At the transition-state theory on r2SCAN+rVV10 level, the reaction O-SiMe3* + SiCl4 → O-SiCl3* + SiMe3Cl (inhibitor's displacement; following O-H* + SiMe3(NMe2) → O-SiMe3* + HNMe2; the grafted Si is bonded to one O of the surface) on α-cristobalite SiO₂(101) terminated by 4.9 non-geminal single silanol groups per nm² (1.63 nm² cell) (remark: not checked against measurements) shows a log10 of the rate in s⁻¹ per unoccupied site for gas-phase reactant at 1 Torr crossing the barrier at 100 °C of -33.4, a log10 of the rate in s⁻¹ per unoccupied site for gas-phase reactant at 1 Torr crossing the barrier at 200 °C of -26.5, a log10 of the rate in s⁻¹ per unoccupied site for gas-phase reactant at 1 Torr crossing the barrier at 300 °C of -21.9, a log10 of the rate in s⁻¹ per unoccupied site for gas-phase reactant at 1 Torr crossing the barrier at 400 °C of -18.7, a log10 k (s⁻¹) for barrier crossing from the adsorbed state, 100 °C of -27.8 and a log10 k (s⁻¹) for barrier crossing from the adsorbed state, 200 °C of -19.8.
According to transition-state theory on rev-vdW-DF2//r2SCAN+rVV10, the etch step F2(g) → F (on a further Si) + F (on its neighbour Ge and a further Si), with the surface's Ge-Si parted (the first reaction of F2 near the Si-Ge back bond of (*Ge)(*Si)SiF2; once the site has reacted with 1 F2; Ge in place of one of the site's Si neighbours) on Si(100)-(2×1), with one F on each dimer atom (1.18 nm² cell) (remark: r2SCAN+rVV10 missed its lab check on barriers; another bond may react more easily; the saddle may be that of another motion) has a base-10 logarithm of the forward rate per unoccupied site in s⁻¹, from the gas at 1 Torr, 25 °C of 4.1, a base-10 logarithm of the forward rate per unoccupied site in s⁻¹, from the gas at 1 Torr, 250 °C of 3.9 and a base-10 logarithm of the forward rate per unoccupied site in s⁻¹, from the gas at 1 Torr, 600 °C of 3.9.
At the transition-state theory on RPBE//r2SCAN+rVV10 level, the etch step (*Ge)Ge(OH)3 + H2O(g) → *GeH + Ge(OH)4(g) (H2O breaking the last Ge-Ge back bond; once the site has reacted with 2 H2O) on Si0.5Ge0.5(100)-(2×1), with one H on each dimer atom (1.22 nm² cell) (remark: r2SCAN+rVV10 missed its lab check on barriers; one random arrangement of the alloy) shows a base-10 logarithm of the forward rate per unoccupied site in s⁻¹, from the gas at 1 Torr, 25 °C of -22.8, a base-10 logarithm of the forward rate per unoccupied site in s⁻¹, from the gas at 1 Torr, 250 °C of -12.4, a base-10 logarithm of the forward rate per unoccupied site in s⁻¹, from the gas at 1 Torr, 600 °C of -6.7 and a log10 k (k in s⁻¹) at 25 °C, starting from the adsorbed state of -14.6.
According to transition-state theory on HSE06-D3(BJ)//r2SCAN+rVV10 with a CCSD(T) cluster correction, the etch step (*N)2(*NH)SiF + HF(g) → (*N)2SiF2···*NH2 (HF adding across the Si-N back bond (to *NH)) on β-Si3N4(0001) with 6.0 F and 6.0 NH per nm² (1.50 nm² cell) (remark: r2SCAN+rVV10 missed its lab check on barriers) has a log10 of the forward rate per vacant site (s⁻¹) from the gas at a reactant partial pressure of 1 Torr and 25 °C of -18.2, a log10 of the forward rate per vacant site (s⁻¹) from the gas at a reactant partial pressure of 1 Torr and 250 °C of -9.4, a log10 of the forward rate per vacant site (s⁻¹) from the gas at a reactant partial pressure of 1 Torr and 600 °C of -4.7 and a log₁₀ of the surface reaction rate constant k (s⁻¹) from the adsorbed state at 25 °C of -11.6.
At the transition-state theory on ωB97M-V//r2SCAN+rVV10 level, the reaction AsH3(g) + H* → AsH2* + H2(g) (exchange with a surface group; the two bonds swap partners) at a surface Ge atom on H-passivated Ge(110) (1.36 nm² cell) (remark: not checked against measurements) shows a log10 of the rate in s⁻¹ per unoccupied site for gas-phase reactant at 1 Torr crossing the barrier at 300 °C of -16.1, a log10 of the rate in s⁻¹ per unoccupied site for gas-phase reactant at 1 Torr crossing the barrier at 400 °C of -13.2, a log10 of the rate in s⁻¹ per unoccupied site for gas-phase reactant at 1 Torr crossing the barrier at 500 °C of -11.1 and a log10 k (s⁻¹) for barrier crossing from the adsorbed state, 300 °C of -8.0.